Computed values

| compound | case | theory | remark | result |
|---|---|---|---|---|
| OH-terminated α-quartz SiO<sub>2</sub>(0001) with 9.7 OH nm⁻² as geminal silanols | surface O atom (bonded to H and Si, and to Hf of the adsorbate; donating an H bond to O; 0.1 Å above the adsorbate-free surface's top heavy atom) beside the adsorbed product of the step O-H* + HfCl4 → O-HfCl3* + HCl, θ = 0.70 nm⁻² | r²SCAN+rVV10 | the product may have lower forms | oxygen–hydrogen bond length 0.99 Å; oxygen–silicon bond length 1.67 Å; bond length between surface O and adsorbate Hf 2.28 Å; H-bond distance between its own H and the accepting O atom 1.87 Å |
| non-crystalline Al<sub>2</sub>O<sub>3</sub> carrying 7.2 OH per nm² of surface | surface O atom (bonded to H and 2 Al; donating an H bond to Cl; 2.4 Å below the adsorbate-free surface's top heavy atom) beside intact adsorbed Si(nPr)Cl3, θ = 0.90 nm⁻² | r²SCAN+rVV10 | one small patch, and a learned potential made the glass; the surface is metastable, as it has a lower form; at best metastable, as a reacted form is lower; a bond of the surface opens | oxygen–hydrogen bond length 0.98 Å; smallest bonded O–Al distance 1.78 Å; maximum O–Al bond length 1.80 Å; H-bond distance between its own H and the accepting Cl atom 2.21 Å |